We ran AM05 on PbCl<sub>2</sub>F [I4/mmm] and found that its formation energy is -1.18 eV/atom. When In<sub>3</sub>AlN<sub>2</sub>Sb<sub>2</sub> [Cm] is calculated with hybrid DFT (HSE06) (remark: doubtful: it includes the strain energy of another functional's geometry), the formation energy is 0.06 eV/atom. We ran PBEsol+D3 on Rb<sub>2</sub>SrF<sub>2</sub>I<sub>2</sub> [I4/mmm] and found that its formation energy is -2.80 eV/atom. We ran TM on C<sub>10</sub>H<sub>4</sub>I<sub>2</sub>N<sub>4</sub>S<sub>4</sub> [P2<sub>1</sub>/c] (remark: doubtful: it includes the strain energy of another functional's geometry) and found that its formation energy is 0.19 eV/atom. We ran DFT (r2SCAN) on Cr<sub>5</sub>Al<sub>2</sub>CN<sub>2</sub> [R-3m] (remark: not the ground state) and found that its formation energy is -0.35 eV/atom. We ran hybrid DFT (HSE06) on Y<sub>3</sub>P<sub>2</sub>Bi [P-3m1] (remark: doubtful: it includes the strain energy of another functional's geometry) and found that its formation energy is -1.58 eV/atom. When ZnInPTe [R3m] is calculated with DFT-PBEsol, the formation energy is -0.31 eV/atom. We ran hybrid DFT (HSE06) on Rb<sub>2</sub>PbBr<sub>4</sub> [C2/m] and found that its formation energy is -1.56 eV/atom. When CaLu<sub>2</sub>O<sub>4</sub> [Fd-3m] is calculated with DFT (r2SCAN), the formation energy is -3.65 eV/atom. When tetragonal CaMnP2W [I-4m2] is calculated with MS-PBEl (remark: doubtful: it includes the strain energy of another functional's geometry), the formation energy is -0.52 eV/atom. We ran DFT-PBEsol on Ta3NbRu2 [C2/m] and found that its formation energy is -0.25 eV/atom. We ran vdW-DF3-opt2 on Sc<sub>4</sub>Ag<sub>2</sub>CuAl [R-3m] and found that its formation energy is -0.34 eV/atom.